Calculations on the hafnium gold gallium nitride Hf4AuGaN2 [P-6m2, No. 187] with MACE-MPA-0 (machine-learned potential) (remark: without LO-TO splitting) yield an ω_max(Γ) of 331 cm^-1.

With v2-sregTM, we obtain for the point defect Ni_{Li} in a sheet of LiH2N (25% Ni) an ionisation energy of 3.9 eV.

With LDA, we obtain for Ta substituting for Zn in Cu2ZnGeTe4 [I-42m] (1 in 4) (remark: doubtful: it includes the strain energy of another functional's geometry) a substitutional energy of 2.0 eV.

With r²SCAN-L, we obtain for the neutral point defect C_{i} in Ir-Cu compound IrCu3 [P63/mmc, No. 194] (24-atom cell) a density of states within about 0.4 eV of the Fermi energy of 0.719 states/eV per atom.

Calculations on the neutral point defect V_{C} (site 3 of 3) in titanium tantalum niobium carbide TiTa3Nb2C3 [P3m1, No. 156] (36-atom cell) with PBEsol yield a density of states within about 0.4 eV of the Fermi energy of 0.553 states/eV per atom.

Calculations on the point defect Al_{Mn} (9-fold site) in Mn2Ca2O2SSe [P1, No. 1] (1 in 8) with HSE06 yield a calculated max. energy gap near EF of 1.812 eV, a calculated energy gap between occupied and unoccupied states of 1.012 eV, a total spin moment per cell of 4 Bohr magnetons and a largest atomic spin magnetic moment of 4.160 Bohr magnetons.

Calculations on RuLaBa2S3O3 [Fmm2, No. 42] with SOGGA (remark: doubtful: it includes the strain energy of another functional's geometry) yield an E_mix (ref. Ba2LaRuO6 and Ba2LaRuS6, both Fm-3m) of 54.86 meV/atom.

With HISS+SOC, we obtain for the (11-20) surface of LaYCu2O4 [P-3m1] (9.2 Å film) a calculated VBM–CBM gap of 3.8 eV.

Calculations on the neutral point defect H_{i} in zirconium tantalum silicide Zr5TaSi4 [P4/m, No. 83] (30-atom cell, from the pure elements) with r2SCAN yield a formation enthalpy of -0.9 eV.

With optPBE-vdW, we obtain for the neutral point defect O_{i} in potassium zirconium fluoride KZrF5 [Immm, No. 71] (28-atom cell, from the pure elements) (remark: doubtful: it includes the strain energy of another functional's geometry) a formation enthalpy of 2.1 eV.

Calculations on the (100) face of europium nickel germanide EuNiGe3 [I4mm, No. 107] (8.6 Å film) with SevenNet-l3i5 (machine-learned potential) yield a surface energy γ of 0.6 J m-2.

Calculations on the neutral point defect Li_{Y} in lithium yttrium sulfide LiYS2 [I41/amd, No. 141] (32-atom cell, from the pure elements) with PET-OMat-S (machine-learned potential) yield a formation enthalpy of 5.6 eV.

Calculations on the Nb-Ag-Au-In compound Nb4AgAu3In4 [Imm2, No. 44] with r2SCAN yield a density ρ of 11.27 g/cm³, a mean nearest-neighbor separation of 2.771 Å, a cell length a of 4.662 Å, a lattice parameter b of 11.96 Å, a c-axis lattice parameter of 8.085 Å and a mean interatomic distance between gold and its 11 nearest neighbouring atoms of 2.960 Å.

Calculations on the neutral point defect V_{F} in CuSbF6 [Fm-3m, No. 225] (32-atom cell) with r2SCAN yield a density of states within about 0.4 eV of the Fermi energy of 0.203 states/eV per atom, a spin polarization near the Fermi level of -62.57 %, a total spin moment per cell of 1 Bohr magnetons and a largest atomic spin magnetic moment of 0.462 Bohr magnetons.

Calculations on the (10-10) surface of NiAl6 [R-3] (10.5 Å film) with LDA yield a WF of 4.3 eV.

With LDA, we obtain for the point defect Zn_{Hg} in HgCd5SeTe5 [P3m1, No. 156] (1 in 4) (remark: doubtful: it includes the strain energy of another functional's geometry) a substitutional energy of -0.5 eV.

With HSE06, we obtain for the tantalum molybdenum nitride TaMo7N8 [Cm, No. 8] a density of states within about 0.4 eV of the Fermi energy of 0.308 states/eV per atom.

With r²SCAN+D3(BJ), we obtain for the point defect P_{O} (site 2 of 2) in lanthanum bismuth oxide La3BiO6 [R-3, No. 148] (1 in 24) a total spin moment per cell of 1 Bohr magnetons and a largest atomic spin magnetic moment of 0.532 Bohr magnetons.

With WC, we obtain for CrB4 [Pnnm] a density of states within about 0.4 eV of the Fermi energy of 0.123 states/eV per atom.

Calculations on a 2D sheet of niobium titanium selenide Nb2TiSe6 [C2/m, No. 12] (1 layer) with r²SCAN+rVV10 yield a cleaving energy of 0.4 J m-2.

With WC, we obtain for the (010) face of Rh-Cu-Zn compound Rh3CuZn2 [Cmmm, No. 65] (18.9 Å film) a density of states within about 0.2 eV of the Fermi energy of 1.258 states/eV per atom.

With PET-OMat-S (machine-learned potential), we obtain for a neutral Co-on-Mn antisite in Mn2IrCo3Ga2 [P-4m2] (32-atom cell, from the pure elements) a formation enthalpy of 0.8 eV.

Calculations on the (010) face of Sn2Al2GaRhSc3 [Amm2, No. 38] (17.9 Å film) with r2SCAN yield a WF of 3.8 eV.

Calculations on the (11-20) face of SnPb3S3Se [R3m, No. 160] (4.2 Å film) with HSE06 yield an ionisation energy of 5.1 eV.